non-crystalline InGaZnO4, O atom (bonded to 1 In and 2 Ga; to 1 In, 2 Ga and 1 Zn without the defect; 3.97 Å from the defect) at interstitial H (charge -1; as a hydroxyl; nearest metals Ga at 2.2 Å, Zn at 2.4 Å, Ga at 2.4 Å, In at 2.9 Å and Ga at 3.0 Å) | LAK on r²SCAN geometries (remark: such values missed their lab check; a learned potential made the glass; metals trap two of the electrons, and in HSE06 such forms are almost never as stable as charge +1; includes a lasting rearrangement of the glass) | NQCC C_Q for ¹⁷O 4.92 MHz